| Compound | Symmetry | Case | Theory | Remark | Result |
|---|---|---|---|---|---|
| SiGe4C3 | I-42m, no. 121 | (100) biaxial strain, ε = +3% | vdW-DF | - | atomic volume 15.9 Å3/atom |
| LaRuCrSi2 | I-4m2, no. 119 | - | HSE12s | - | net magnetization 0.55 Bohr magnetons per atom |
| KAg3ZnC6N6 | P312 | on the lattice of KAg3CdC6N6 | DFT-PBEsol | doubtful: it relaxed to a cell whose proportions differ from the given one's by over 8% | harmonic average of the effective mass of holes over crystal directions 0.830 m0 |
| TiVMo2N4 | P3m1, no. 156 | - | DFT-r2SCAN | - | atomic volume 9.6 Å3/atom |
| Co2PtNi2Al5 | P4mm, no. 99 | ordered P4mm structure with 27% unlike-atom pairs | MACE-MPA-0 (machine-learned potential) | - | ΔE relative to the P4mm ordered structure (9% unlike pairs) 2.164 meV atom⁻¹ |
| CaCd2SSe2 | Imm2, no. 44 | - | DFT-PBEsol | - | electron effective mass m* 0.16 m0 |
| Si6H18F2N2Pd | C2/m, no. 12 | - | mBEEF | - | calculated Eg^dir 2.733 eV |
| VSnSe3Te | Cm, no. 8 | - | OFR2 | - | net magnetization 0.22 Bohr magnetons per atom |
| Nb6GaPt | Pm-3, no. 200 | - | DFT-PBEsol | - | atomic volume 16.8 Å3/atom |
| Ti5Al3 | I4/mcm, no. 140 | - | DFT-r2SCAN | - | mass per unit volume 3.956 g cm⁻³; mean NN distance 2.681 angstrom; lattice parameter a 10.40 angstrom; length of lattice vector c 4.976 angstrom; average first-shell bond length around the Ti site 3.009 angstrom |
| Cd4Hg2SeSTe4 | C222, no. 21 | (001) biaxial strain, ε = +1% | DFT-r2SCAN | - | atomic volume 32.7 Å3/atom |
| Pt2Ni3CuAl6 | Amm2, no. 38 | - | DFT-PBEsol | - | formation enthalpy -0.68 eV/atom |
| SrFeCr2O8 | P-3m1 | - | DFT-PBEsol | - | formation enthalpy -2.00 eV/atom |
| MnSbS2Br | C2/m, no. 12 | - | WC | - | net magnetization 1.00 Bohr magnetons per atom |
| Cu3AsS4 | Pmc21 | - | PBEsol+DMFT | - | maximum PM-phase persistent d-shell moment 0.031 μB; max. instantaneous d moment 0.443 μB; QP mass enhancement 1.016 |
| MgInF5 | Immm, no. 71 | - | DFT-r2SCAN | - | formation enthalpy -3.18 eV/atom |
| Cu2AuTe6 | P-31m, no. 162 | - | DFT (LDA) | - | DOS within ~0.2 eV of EF 0.474 states/eV per atom |
| In3Al2PSb4 | C2, no. 5 | - | AM05 | - | harmonic average of the effective mass of holes over crystal directions 0.080 m0 |
| BeSiP2 | Amm2 | - | DFT-HSE06 | doubtful | harmonic average of the effective mass of holes over crystal directions 0.463 m0 |
| Fe5Co2Pd | R3m, no. 160 | - | DFT-r2SCAN | - | calculated energy band gap 0.00 eV |
| Sr2CaBi2 | Cmc21, no. 36 | - | DFT (LDA) | - | calculated Eg^dir 0.216 eV |
| Fe2Si | P-3m1 | +1.6% uniaxial strain along [0001], other dimensions held | DFT-HSE06 | - | calculated energy band gap 0.00 eV |
| Nb7C2N5 | Immm | Immm order with 29% unlike pairs | DFT-PBEsol | - | atomic volume 10.7 Å3/atom |
| SrB2PtO6 | R-3, no. 148 | - | SevenNet-0 (machine-learned potential) | - | Hill shear modulus 41.76 GPa; Hill Young's modulus EH 110.7 GPa; elastic tensor component C11 209.5 GPa; elastic tensor component C12 85.83 GPa; elastic tensor component C13 73.67 GPa; elastic tensor component C33 115.2 GPa |
| LiAlW2O8 | P-3m1, no. 164 | - | DFT-r2SCAN | doubtful | harmonic average of the effective mass of holes over crystal directions 2.163 m0 |
| GaAl4P4As | R3m, no. 160 | [0001]–[11-20] shear strain: +3.6% | revPBE0 | - | calculated energy band gap 2.67 eV |
| HfZr2S2Te3Se | Cm, no. 8 | ordered Cm structure with 38% unlike-atom pairs | HSE06+D3(BJ) | doubtful: it includes the strain energy of another functional's geometry | ΔE relative to the Cm ordered structure (44% unlike pairs) -12.83 meV atom⁻¹ |
| VNi2Si | P21/m, no. 11 | at 20 GPa | SCAN+rVV10 | - | DOS within ~0.2 eV of EF 0.565 states/eV per atom |
| MgCd2Te3 | C222 | C222 order with 13% unlike pairs | DFT-r2SCAN | - | formation enthalpy -0.63 eV/atom |
| Ag2MnSeO6 | R3 | - | PBE0-1/3 | - | maximum local spin moment 3.020 μB; median optical transition energy 8.522 eV |
| Ta5VRhSb | Pmm2, no. 25 | - | rev-vdW-DF2 | - | DOS within ~0.2 eV of EF 1.313 states/eV per atom; degree of spin polarisation around EF 5.18 %; maximum local spin moment 0.352 μB |
| MgAl2GeO6 | R-3, no. 148 | - | DFT-PBEsol | - | bulk elastic modulus 142 GPa |